{"formula": "AgMgCdInTe4", "sg": "I-4, tetragonal", "xc": "DD-RSH-CAM with spin-orbit coupling", "calculated excess of the least direct gap over the band gap by DD-RSH-CAM [eV]": 0.00}
{"formula": "C2N2", "sg": "Pbca", "xc": "DD-RSH-CAM", "calculated excess of the least direct gap over the band gap by DD-RSH-CAM [eV]": 0.00}
{"formula": "Ga2AlN3", "sg": "Imm2, orthorhombic", "xc": "DD-RSH-CAM with spin-orbit coupling", "calculated excess of the least direct gap over the band gap by DD-RSH-CAM [eV]": 0.00}
{"formula": "HfOS", "sg": "P213", "xc": "DD-RSH-CAM with spin-orbit coupling", "calculated excess of the least direct gap over the band gap by DD-RSH-CAM [eV]": 0.80}
{"formula": "Cd4OS3", "sg": "Pmn21, orthorhombic", "xc": "DD-RSH-CAM with spin-orbit coupling", "calculated excess of the least direct gap over the band gap by DD-RSH-CAM [eV]": 0.00}
{"formula": "CuMgInTe3", "sg": "Cm, monoclinic", "xc": "DD-RSH-CAM with spin-orbit coupling", "calculated excess of the least direct gap over the band gap by DD-RSH-CAM [eV]": 0.00}
{"formula": "cristobalite-like germanium diselenide", "sg": "I-42d, tetragonal", "xc": "DD-RSH-CAM with spin-orbit coupling", "calculated excess of the least direct gap over the band gap by DD-RSH-CAM [eV]": 0.36}
{"formula": "PbGe2I6", "sg": "R-3m, rhombohedral", "xc": "DD-RSH-CAM with spin-orbit coupling", "calculated excess of the least direct gap over the band gap by DD-RSH-CAM [eV]": 0.00}
{"formula": "KAg2NbSe4", "sg": "Ama2, orthorhombic", "xc": "DD-RSH-CAM with spin-orbit coupling", "calculated excess of the least direct gap over the band gap by DD-RSH-CAM [eV]": 0.03}
{"formula": "antiferroelectric lead zirconate", "xc": "DD-RSH-CAM with spin-orbit coupling", "calculated excess of the least direct gap over the band gap by DD-RSH-CAM [eV]": 0.00}
{"formula": "monoclinic Cu2SiS3", "sg": "Cc, monoclinic", "xc": "DD-RSH-CAM with spin-orbit coupling", "calculated excess of the least direct gap over the band gap by DD-RSH-CAM [eV]": 0.00}
{"formula": "AgNbO3 (silver niobate)", "sg": "C2/m, monoclinic", "xc": "DD-RSH-CAM with spin-orbit coupling", "calculated excess of the least direct gap over the band gap by DD-RSH-CAM [eV]": 0.02}
{"formula": "Zn4BeS5", "sg": "I-4m2, tetragonal", "xc": "DD-RSH-CAM with spin-orbit coupling", "calculated excess of the least direct gap over the band gap by DD-RSH-CAM [eV]": 0.00}
{"formula": "K2Cd2O3", "sg": "P21/c, monoclinic", "xc": "DD-RSH-CAM with spin-orbit coupling", "calculated excess of the least direct gap over the band gap by DD-RSH-CAM [eV]": 0.00}
{"formula": "Zn3TeS2", "sg": "Cc, monoclinic", "xc": "DD-RSH-CAM with spin-orbit coupling", "calculated excess of the least direct gap over the band gap by DD-RSH-CAM [eV]": 0.00}
{"formula": "Tl3BO3 (thallium(I) orthoborate)", "sg": "P63/m, hexagonal", "xc": "DD-RSH-CAM with spin-orbit coupling", "calculated excess of the least direct gap over the band gap by DD-RSH-CAM [eV]": 0.17}
{"formula": "β-tantalum oxynitride", "sg": "P21/c, monoclinic", "xc": "DD-RSH-CAM with spin-orbit coupling", "calculated excess of the least direct gap over the band gap by DD-RSH-CAM [eV]": 0.20}
{"formula": "Mg3ZnS4", "sg": "P-43m", "xc": "DD-RSH-CAM with spin-orbit coupling", "calculated excess of the least direct gap over the band gap by DD-RSH-CAM [eV]": 0.00}
{"formula": "CaTi2SnO6", "sg": "Amm2, orthorhombic", "xc": "DD-RSH-CAM with spin-orbit coupling", "calculated excess of the least direct gap over the band gap by DD-RSH-CAM [eV]": 0.00}
{"formula": "m-lithium zirconate", "xc": "DD-RSH-CAM with spin-orbit coupling", "calculated excess of the least direct gap over the band gap by DD-RSH-CAM [eV]": 0.00}
{"formula": "KScHBP2O9", "sg": "P-1, triclinic", "xc": "DD-RSH-CAM", "calculated excess of the least direct gap over the band gap by DD-RSH-CAM [eV]": 0.06}
{"formula": "Hg3BeTe4", "sg": "P-43m, cubic", "xc": "DD-RSH-CAM with spin-orbit coupling", "calculated excess of the least direct gap over the band gap by DD-RSH-CAM [eV]": 0.00}
{"formula": "Ag2HgSiSe3S", "sg": "Cm, monoclinic", "xc": "DD-RSH-CAM with spin-orbit coupling", "calculated excess of the least direct gap over the band gap by DD-RSH-CAM [eV]": 0.13}
{"formula": "SrGeSe2", "sg": "Pmc21, orthorhombic", "xc": "DD-RSH-CAM with spin-orbit coupling", "calculated excess of the least direct gap over the band gap by DD-RSH-CAM [eV]": 0.03}